{"compound": "SiGe", "space_group": "R3", "system": "at 2.5 GPa", "method": "GGA-PBEsol", "DOS near E_F (about ±0.2 eV) [states/eV per atom]": 0.195}
{"compound": "stannite Cu2ZnSiTe4", "method": "SCAN", "volume [Å³/atom]": 26.1}
{"compound": "AlGa4P4Sb", "space_group": "R3m", "method": "PBEsol+D3(BJ)", "remark": "doubtful: it includes the strain energy of another functional's geometry", "enthalpy of formation [eV atom⁻¹]": -0.27}
{"compound": "BaTiNb2O8", "space_group": "C2/m", "method": "GGA-PBEsol", "Voigt–Reuss–Hill shear modulus [GPa]": 25.58, "E_VRH [GPa]": 64.17, "Hill-averaged Poisson ratio": 0.254, "polycrystalline longitudinal sound velocity [km s⁻¹]": 4.302, "aggregate shear-wave velocity V_S [km s⁻¹]": 2.470}
{"compound": "BiCuO4", "space_group": "Cmmm", "system": "+1% biaxial strain in the (001) plane, other dimensions held", "method": "HSE", "theoretical electronic band gap [eV]": 0.00}
{"compound": "Pb2TeBr2", "space_group": "R-3m", "method": "optB88-vdW", "volume [Å³/atom]": 36.5}
{"compound": "V4GeSn3", "space_group": "Amm2", "method": "r²SCAN", "DOS near E_F (about ±0.2 eV) [states/eV per atom]": 1.090}
{"compound": "Zn2LaCu", "space_group": "F-43m", "method": "HSE", "remark": "doubtful: it includes the strain energy of another functional's geometry", "enthalpy of formation [eV atom⁻¹]": -0.23}
{"compound": "NaScSe2", "space_group": "P-3m1", "method": "GGA-PBEsol", "frequency of the lowest Γ-point optical mode (negative values denote imaginary frequencies) [cm-1]": 120.6, "isotropic average of the lattice thermal conductivity tensor at 300 K [W/m·K]": 4.351, "in-plane (⊥ c) lattice thermal conductivity at 300 K [W/m·K]": 5.435, "κ_L,c(300 K) [W/m·K]": 2.184, "directionally averaged lattice thermal conductivity at 300 K without isotope scattering [W/m·K]": 4.447}
{"compound": "In2NP", "space_group": "Pmn21", "method": "r²SCAN", "crystallographic density D_x [g/cm³]": 5.683, "nearest-neighbor distance averaged over all atoms [Å]": 2.265, "unit-cell edge length a [Å]": 3.811, "cell length b [Å]": 6.773, "c-axis lattice parameter [Å]": 6.218, "average In-site bond length (first coordination sphere) [Å]": 2.227}
{"compound": "K2TaNbO6", "space_group": "R3", "method": "r²SCAN", "volume [Å³/atom]": 15.2}
{"compound": "Ge2STe", "space_group": "Cm", "system": "+0.5% biaxial strain in the (100) plane", "method": "SevenNet-l3i5 (machine-learned potential)", "remark": "doubtful: it relaxed to a cell whose proportions differ from the given one's by over 8%", "volume [Å³/atom]": 25.1}
{"compound": "HfAuCd2", "space_group": "F-43m", "method": "HSE", "theoretical electronic band gap [eV]": 0.00}
{"compound": "Mo2PtAg", "space_group": "Pmm2", "method": "SevenNet-0 (machine-learned potential)", "volume [Å³/atom]": 15.8}
{"compound": "AuAlS2", "space_group": "I-42d", "method": "GGA-PBEsol", "remark": "without LO-TO splitting", "highest-frequency Γ mode without LO–TO splitting [cm-1]": 438}
{"compound": "Cu3Au-type Pt3Cd", "method": "r²SCAN+SOC", "volume [Å³/atom]": 16.0}